TlCuZrS3 in Cmcm; DFT-r2SCAN; number of electrons in occupied 6s states per Tl atom: 1.9; DOS-weighted average of E − E_VBM over occupied Tl 6s states: -4.76 eV; number of electrons in occupied 6p states per Tl atom: 0.9; number of electrons in occupied 3d states per Cu atom: 9.6; DOS-weighted average of E − E_VBM over occupied Cu 3d states: -2.41 eV; number of electrons in occupied 4d states per Zr atom: 2.7